Cd2SiGePAs3 (space group P1) by DFT (PBEsol) -> reciprocal of the direction-averaged inverse hole effective mass 0.090 mₑ, G_VRH 32.61 GPa, E_VRH 84.33 GPa, highest Gamma-point phonon wavenumber of the calculated cell 437.1 cm⁻¹, ΔE_mix vs. C2 Cd2Si2PAs3 and C2 Cd2Ge2PAs3 -0.121 meV/atom, Poisson's ratio (Hill) 0.293
CaSrB4C4 (space group I422, #97) by HLE17 -> reciprocal of the direction-averaged inverse hole effective mass 0.548 mₑ
GaAl5S6 (space group Cm, #8) by r2SCAN+D3(BJ) -> reciprocal of the direction-averaged inverse hole effective mass 1.153 mₑ, ΔE_mix vs. C2/m GaS and C2/m AlS -2.193 meV/atom
HgCd3SeS3 (space group Amm2, #38) by WC -> reciprocal of the direction-averaged inverse hole effective mass 0.165 mₑ, ΔE_mix vs. Amm2 Cd3HgS4 and Amm2 Cd3HgSe4 3.558 meV/atom
Ba2SbH (space group P4/nmm, #129) by mBEEF -> reciprocal of the direction-averaged inverse hole effective mass 0.416 mₑ
Sn2BaTe3 (space group P-3m1, #164) by DFT (r2SCAN) -> reciprocal of the direction-averaged inverse hole effective mass 0.166 mₑ
Ga2ZnSe3Te (space group C2, #5) by TASK -> reciprocal of the direction-averaged inverse hole effective mass 0.386 mₑ
NbTa3N4O4 (space group C2, #5) by OFR2 -> reciprocal of the direction-averaged inverse hole effective mass 0.529 mₑ, ΔE_mix vs. I41md TaNO and I41md NbNO 0.153 meV/atom
Sr2NaO6At (space group Fm-3m, #225) by DFT (r2SCAN) -> reciprocal of the direction-averaged inverse hole effective mass 1.419 mₑ
ZnCu2I4 (space group I-42m, #121) by MS-PBEl -> reciprocal of the direction-averaged inverse hole effective mass 0.733 mₑ
FrMnBr3 (space group P63/mmc) by r2SCAN+rVV10 (remark: not the ground state; doubtful) -> reciprocal of the direction-averaged inverse hole effective mass 1.348 mₑ
BiSbV2O8 (space group I-4, #82) by DFT (LDA) -> reciprocal of the direction-averaged inverse hole effective mass 1.143 mₑ
Sb2InSe4Cl (space group P-1) by DFT (r2SCAN) -> reciprocal of the direction-averaged inverse hole effective mass 0.847 mₑ
scandium oxyiodide (ScOI) (space group C2/m, #12), two-dimensional (2D) nanosheet, layer count 2 by rVV10 -> reciprocal of the direction-averaged inverse hole effective mass 0.488 mₑ
Ge2SeTe (space group R3m, #160) by SCAN (remark: doubtful) -> reciprocal of the direction-averaged inverse hole effective mass 0.106 mₑ
AlGaS3 (space group Pnma, #62) by DFT (r2SCAN) -> reciprocal of the direction-averaged inverse hole effective mass 2.665 mₑ